[MS1] LaHfSbO₆ (P312, no. 149), -0.5% biaxial strain in the (11-20) plane: 50th-percentile optical transition energy = 9.172 eV, energy difference ΔE with respect to the unstrained lattice = 0.572 meV atom⁻¹, mean in-plane stress σ_∥ (positive = tensile) = -0.996 GPa
[GW (G0W0@HSE06)] Y₂ScTiO₆ (R-3, no. 148): 50th-percentile optical transition energy = 10.43 eV
[r2SCAN+D3(BJ)] CFN (I4mm, no. 107), at 2 GPa: 50th-percentile optical transition energy = 9.582 eV
[G0W0+BSE] Cd₂BiSbO₆ (R-3, no. 148): 50th-percentile optical transition energy = 6.128 eV
[rSCAN] Ba₂GeS₃ (C2/c, no. 15): 50th-percentile optical transition energy = 4.899 eV
[DFT-LDA] Sc₂Ge₂O₅ (P-3m1, no. 164): 50th-percentile optical transition energy = 4.808 eV
[GGA-PBEsol] BaLa₂PdO₅ (P4/mbm, no. 127): 50th-percentile optical transition energy = 6.748 eV
[r2SCAN meta-GGA] PbTiGeO₅ (C2/c, no. 15), at 8 GPa: 50th-percentile optical transition energy = 6.822 eV
[r2SCAN meta-GGA] Pb₄GeS₅ (I4, no. 79), -1.6% biaxial strain in the (001) plane: 50th-percentile optical transition energy = 3.217 eV, energy difference ΔE with respect to the unstrained lattice = 6.363 meV atom⁻¹, mean in-plane stress σ_∥ (positive = tensile) = -2.436 GPa
[GGA-PBEsol] ordered ZnS₀.₆₂₅Se₀.₂₅Te₀.₁₂₅ (P3m1, no. 156), -0.75% biaxial strain in the (0001) plane: 50th-percentile optical transition energy = 5.521 eV, energy difference ΔE with respect to the unstrained lattice = 1.302 meV atom⁻¹, mean in-plane stress σ_∥ (positive = tensile) = -1.089 GPa
[TASK] Ti₄Co₃IrP₄ (P-43m, no. 215), on the lattice of Ti4Co3IrAs4: 50th-percentile optical transition energy = 3.679 eV
[r2SCAN meta-GGA] Cs₂AgRhCl₆ (Fm-3m, no. 225): 50th-percentile optical transition energy = 4.897 eV